Q: What does revPBE+D3(BJ) give for Sb<sub>8</sub>Te<sub>9</sub> (R-3m, #166)?
A: The calculated band gap E<sub>g</sub> is 0.00 eV.

Q: What does GGA-PBE give for CuSbCl<sub>4</sub> (C2/m, #12) (remark: doubtful)?
A: The directional harmonic mean hole mass ⟨1/m<sub>h</sub>*⟩⁻¹ is 2.363 m_e.

Task: estimate the GGA-PBE result for HfNb2VC4 (R3m).
Answer: density of electronic states g(E) within roughly 0.2 eV on either side of the Fermi level 0.416 states/eV per atom

Q: What does GGA-PBEsol give for MnNi<sub>3</sub>N (manganese nickel nitride) (P4/mmm, #123)?
A: The mean atomic volume is 10.2 Å³/atom.